Calculated properties

Formula, Space group, Theory, Remark, Formation energy per atom [eV/atom]
ZrCrB, P4/nmm, HSE, doubtful: it includes the strain energy of another functional's geometry, -0.17
Al₄Co₂Ir, R3̄m, rev-vdW-DF2, doubtful: it includes the strain energy of another functional's geometry, -0.61
GaGeMn, I4/mmm, HSE, doubtful: it includes the strain energy of another functional's geometry, -0.02
Cs₂H₄Pd, P4₂/mnm, HSE, doubtful: it includes the strain energy of another functional's geometry, -0.36